| compound | space group | case | functional | remark | result |
|---|---|---|---|---|---|
| 4H-carborundum | P63mc, #186 | defect pair of fluorine on the carbon site and vanadium on the silicon site, 4H polytype, charge -1, spin 3/2, on the hexagonal site of Si and the quasi-cubic site of C, about Cs symmetry, nucleus: C with 4 Si at 1.88 to 1.93 Å, 3.45 Å from the atom with the most spin, mean of 2 alike | hybrid DFT (HSE06) | - | A(¹³C) principal value (smallest in magnitude) 10.4 MHz; ¹³C hyperfine tensor eigenvalue with the second-largest absolute value 10.7 MHz; largest-magnitude principal component of the carbon-13 HFC tensor 15.0 MHz; core-polarization contribution to the ¹³C isotropic hyperfine coupling constant -0.95 MHz |
| a-InGaZnO4 with 6.9 surface OH sites per nm² | - | band of the rock of CH3 bonded to Si (the lower in wavenumber of 2 such; one mode per cell) at the reacting site after the step O-H* + O-SiMe2(NMe2)* → (O)2SiMe2* + HNMe2 (earlier: SiMe2(NMe2)2 binds at O-H and loses NMe2 as HNMe2), 1.2 nm² cell | DFT-PBEsol | not checked against measurements; one small patch, and a learned potential made the glass; the product may have lower forms | out-of-plane IR intensity per cell 0.7 km/mol |